CN (Pnnm) | HSEsol | computed direct band gap 6.027 eV
KInGe2O6 (C2/c) | r2SCAN meta-GGA | computed direct band gap 3.335 eV